Computed values

We ran SevenNet-l3i5 (machine-learned potential) on Na2Ga2SeTe3 (Fmm2) (-1.2% biaxial strain in the (010) plane) and found that its atomic volume is 27.8 Å^3/atom. We ran evGW0@r²SCAN on tetragonal TaCrSr$_{2}$O$_{6}$ (P4/mbm) (remark: not the ground state) and found that its theoretical band gap is 1.72 eV. We ran DFT (r2SCAN) on orthorhombic Al$_{3}$Ni$_{2}$CoZr$_{2}$Hf (Amm2) and found that its length of lattice vector a is 3.510 Å, its unit-cell edge length b is 11.76 Å, its unit cell dimension c is 6.818 Å, its density is 7.296 g/cm3, its average nearest-neighbor distance is 2.558 Å and its shortest Al–neighbor distance in the first coordination shell is 2.423 Å. When Li3BiO4 (I4/mmm) is calculated with evGW@r²SCAN, the theoretical minimum vertical band gap is 3.416 eV. When orthorhombic scandium(III) selenide (Pnma) is calculated with r²SCAN+rVV10, the harmonic average of the effective mass of holes over crystal directions is 0.542 m₀ and the optical transition energy (median) is 3.744 eV. We ran HSE06+D3(BJ) on MnO4 (P2/m) (spins ferromagnetic) and found that its total magnetic moment per atom is 0.20 μB per atom. We ran DFT (PBEsol) on tetragonal Ti$_{3}$Sr$_{2}$BaO$_{9}$ (P4/mmm) and found that its atomic volume is 12.1 Å^3/atom. When cubic NaK$_{2}$NF$_{6}$ (Fm$\bar{3}$m) is calculated with DFT-LDA, the theoretical minimum vertical band gap is 2.920 eV.